compound & space group & method & lowest zone-center optical phonon frequency (negative if imaginary) [cm-1] \\
\hline
Ni$_{3}$AgSn$_{3}$ & Cm, no. 8 & PET-OMat-S (machine-learned potential) & 69.52 \\
Sc2Hf3N4 & P-3m1 & PET-OMAD-S (machine-learned potential) & 68.26 \\